DFT results

When tetragonal InSc2YN4 in I-4m2 is calculated with DFT-PBE, the lowest zone-centre optic mode frequency (negative when imaginary) is 133.6 1/cm.